Simulation summary

Q: What does LAK on r2SCAN geometries give for an O atom (bonded to 1 In and 3 Zn; 3.46 Å from the defect) at an O vacancy holding two H (charge 0; as two H on metals; the missing O was bonded to 1 Ga and 3 Zn; nearest metals Zn at 1.9 Å, Zn at 2.0 Å, Zn at 2.5 Å, Ga at 3.2 Å and Zn at 3.3 Å) in In-Ga-Zn oxide (amorphous, 2:1:3 metal atomic ratio) (remark: such values missed their lab check; a learned potential made the glass)?
A: The C_Q (e²qQ/h) of ¹⁷O is 1.19 MHz.

Q: What does LAK on r2SCAN geometries give for an O atom (bonded to 3 In and 1 Ga; 3.78 Å from the defect) at interstitial H (charge -1; as a hydroxyl; nearest metals Ga at 2.4 Å, Ga at 2.5 Å, Zn at 2.5 Å, In at 2.7 Å and In at 2.7 Å) in amorphous In-Ga-Zn oxide (In:Ga:Zn = 3:2:1) (remark: such values missed their lab check; a learned potential made the glass; it may ionize in a larger cell; metals trap two of the electrons, and in HSE06 such forms are almost never as stable as charge +1; the sign means little, as η is near 1)?
A: The C_Q (e²qQ/h) of ¹⁷O is -1.36 MHz.

Task: estimate the DFT (r2SCAN) result for an O atom (bonded to 2 Ga and 1 Zn; 4.00 Å from the defect) at interstitial H (charge -1; as a hydroxyl; nearest metals Zn at 2.4 Å, Zn at 2.5 Å, Ga at 2.6 Å, Zn at 2.7 Å and Ga at 2.9 Å) in amorphous gallium-zinc oxide (1:1 Ga:Zn) (remark: such values missed their lab check; a learned potential made the glass; metals trap two of the electrons).
Answer: C_Q (e²qQ/h) of ¹⁷O 4.85 MHz and quadrupolar asymmetry parameter η_Q 0.39

Q: What does HSE06 on r2SCAN geometries give for an O atom (bonded to 2 In and 2 Zn; to 2 In and 1 Zn without the defect; 2.65 Å from the defect) at interstitial H (charge -1; as H on metal; nearest metals In at 1.9 Å, Zn at 2.0 Å, In at 2.2 Å, In at 3.0 Å and In at 3.4 Å) in amorphous indium-zinc oxide (1:1 In:Zn) (remark: such values missed their lab check; a learned potential made the glass; usually not the lowest form at this charge; includes a lasting rearrangement of the glass)?
A: The C_Q (e²qQ/h) of ¹⁷O is 1.88 MHz.

Task: estimate the DFT (r2SCAN) result for an O atom (bonded to 1 In and 2 Ga at 1.88 to 2.26 Å) (the higher in coupling of 2 such) in amorphous indium-gallium oxide (1:1 In:Ga) (sample 5, generated by quenching, no defect introduced) (remark: such values missed their lab check; a learned potential made the glass).
Answer: C_Q (e²qQ/h) of ¹⁷O 5.14 MHz and quadrupolar asymmetry parameter η_Q 0.37

Q: What does LAK on r2SCAN geometries give for an O atom (bonded to 3 Ga; 2.64 Å from the defect) at an O vacancy (charge +2; the missing O was bonded to 2 Ga and 1 Zn; nearest metals Zn at 1.9 Å, Ga at 2.5 Å, Ga at 2.8 Å, Ga at 2.8 Å and Ga at 3.2 Å) in amorphous gallium-zinc oxide (2:1 Ga:Zn) (remark: such values missed their lab check; a learned potential made the glass)?
A: The C_Q (e²qQ/h) of ¹⁷O is 6.19 MHz.

Q: What does HSE06 on r2SCAN geometries give for an O atom (bonded to 3 In; 2.64 Å from the defect) at an O vacancy (charge +2; the missing O was bonded to 2 In and 2 Zn; nearest metals In at 2.1 Å, Zn at 2.4 Å, In at 2.5 Å, Zn at 2.7 Å and Zn at 2.9 Å) in amorphous In-Ga-Zn oxide (In:Ga:Zn = 5:1:3) (remark: such values missed their lab check; a learned potential made the glass; includes a lasting rearrangement of the glass)?
A: The C_Q (e²qQ/h) of ¹⁷O is 4.78 MHz.

Task: estimate the DFT (r2SCAN) result for an O atom (bonded to 4 Zn at 1.92 to 2.12 Å) in amorphous gallium-zinc oxide (1:5 Ga:Zn) (sample 3, generated by quenching, no defect introduced) (remark: such values missed their lab check; a learned potential made the glass).
Answer: C_Q (e²qQ/h) of ¹⁷O 3.62 MHz and quadrupolar asymmetry parameter η_Q 0.87

Task: estimate the DFT (r2SCAN) result for an O atom (bonded to 2 In and 1 Ga; 2.76 Å from the defect) at an O vacancy holding two H (charge +2; as one H on metal and a hydroxyl; the missing O was bonded to 4 In; nearest metals In at 2.1 Å, In at 2.3 Å, In at 2.5 Å, In at 2.6 Å and Ga at 3.3 Å) in In-Ga-Zn oxide (amorphous, 4:1:1 metal atomic ratio) (remark: such values missed their lab check; a learned potential made the glass).
Answer: C_Q (e²qQ/h) of ¹⁷O 5.64 MHz and quadrupolar asymmetry parameter η_Q 0.20

Task: estimate the HSE06 on r2SCAN geometries result for an O atom (bonded to 1 In, 2 Ga and 1 Zn; 3.37 Å from the defect) at an O vacancy (charge +2; the missing O was bonded to 3 In and 1 Ga; nearest metals In at 2.4 Å, In at 2.5 Å, In at 2.5 Å, Ga at 2.5 Å and Ga at 3.2 Å) in In-Ga-Zn oxide (amorphous, 1:4:1 metal atomic ratio) (remark: such values missed their lab check; a learned potential made the glass; includes a lasting rearrangement of the glass).
Answer: C_Q (e²qQ/h) of ¹⁷O 4.46 MHz

Task: estimate the LAK on r2SCAN geometries result for an O atom (bonded to 3 Ga; to 1 In and 3 Ga without the defect; 2.64 Å from the defect) at an O vacancy with one H 4.1 Å away (charge -1; as H on metal; the missing O was bonded to 1 In and 2 Ga; the metals nearest to the vacant site are In at 1.6 Å, In at 1.6 Å, In at 2.9 Å, In at 3.2 Å and Ga at 3.5 Å) in amorphous In-Ga oxide (In:Ga = 2:1) (remark: such values missed their lab check; a learned potential made the glass; metals trap two of the electrons, and in HSE06 such forms are almost never as stable as charge +1).
Answer: C_Q (e²qQ/h) of ¹⁷O 3.17 MHz

Q: What does LAK on r2SCAN geometries give for an O atom (bonded to 1 In, 1 Ga and 1 Zn; to 1 In, 1 Ga and 2 Zn without the defect; 3.64 Å from the defect) at interstitial H (charge -1; as a hydroxyl; nearest metals Zn at 2.6 Å, Zn at 2.7 Å, In at 2.7 Å, Ga at 3.0 Å and Zn at 3.2 Å) in amorphous In-Ga-Zn oxide (In:Ga:Zn = 2:1:2) (remark: such values missed their lab check; a learned potential made the glass; it may ionize in a larger cell; metals trap two of the electrons, and in HSE06 such forms are almost never as stable as charge +1; includes a lasting rearrangement of the glass)?
A: The C_Q (e²qQ/h) of ¹⁷O is 4.73 MHz.